Computed values

Na2PbOTe in P4/mmm, tetragonal (fixed Na2CdOTe cell) was studied in DFT-PBEsol (remark: doubtful: two programs disagree under PBEsol), where its refractive index at 589 nm equals 3.420.